First-principles data

Cd2Al2Te5 (space group C2, monoclinic)
functional: r2SCAN+rVV10
bulk modulus B_0: 32 GPa